{"compound": "IrCrO4", "space_group": "Cmmm", "method": "SCAN", "remark": "not the ground state", "density of states within about 0.4 eV of the Fermi level [states/eV per atom]": 0.365, "largest spin moment on one atom [μB]": 2.413}
{"compound": "CuZn3SbO6", "space_group": "No. 167", "method": "GGA-PBEsol", "remark": "doubtful", "density of states within about 0.4 eV of the Fermi level [states/eV per atom]": 0.087}